First-principles data

Compound; System; Functional; Remark; Result
O at an interstitial site in amorphous In-Ga oxide (In:Ga = 3:1 at. ratio); -; HISS; "a learned potential made the glass; not checked against measurements, and a related check on crystals missed"; "σ of ε(0/-2) over sites 0.18 eV; intersite standard deviation of the height of the (0/-2) level above the top of the valence band 0.15 eV"
AlN(10-10), with one NH2 on each top Al and one H on each top N; "band of the C-H stretch of CH2 bonded to C and N (the 3rd highest in wavenumber of 3 such; 4 modes per cell) at the reacting site after the step N-H* + Hf(NEtMe)4 → N-Hf(NEtMe)3* + HNEtMe, 0.9 nm² cell"; r²SCAN+rVV10; "noisy force constants; the product may have lower forms"; Cartesian force constant of the bonded pair projected onto the bond axis 25.8 eV/Å²
a-InGaZnO (In:Ga:Zn = 3:1:1); "In atom (bonded to 6 O; 3.14 Å from the defect) at interstitial H (charge -1; as H on metal; nearest metals In at 1.8 Å, Ga at 1.8 Å, In at 3.1 Å, Ga at 3.1 Å and In at 3.4 Å)"; LAK on r²SCAN geometries; "such values missed their lab check, which had only other elements; a learned potential made the glass; usually not the lowest form at this charge"; C_Q (e²qQ/h) of ¹¹⁵In -315 MHz
t-phase HfO2 (P42/nmc) doped with 6.25% Y (cation-site basis) and 3.12% F (anion-site basis); stress-free, one quasi-random Hf30Y2O62F2 cell; r²SCAN+rVV10; "the tetragonal cell is distorted, and is tetragonal only on average; the cell is held, and may deform if free; the atoms moved further after the cell was relaxed, which leaves some stress"; effective polar phonon frequency 216 cm-1